* Sn<sub>3</sub>SiO<sub>8</sub> (space group Immm), Immm order: DFT-PBEsol cell volume per atom 11.0 Å³/atom
* scandium vanadium arsenide (ScV<sub>3</sub>As<sub>5</sub>) (space group P-62m): MACE-MPA-0 (machine-learned potential) cell volume per atom 25.3 Å³/atom
* GeSi4 (space group R3m): r2SCAN+rVV10 cell volume per atom 20.5 Å³/atom
* intermetallic Hf<sub>3</sub>Co<sub>3</sub>Ni (space group R-3): DFT-PBE cell volume per atom 14.8 Å³/atom